Computed values

CuAu-I ordered InGaAs2 (P-4m2), S on As's site next to a vacancy of As, In and Ga in alternate (001) planes (the real alloy is mostly random), charge 0, C1 symmetry by RPBE at r2SCAN's lattice → mean distance from S to 2 Ga neighbours (for the defect's S, 64-site cell, one k-point) 2.439 Å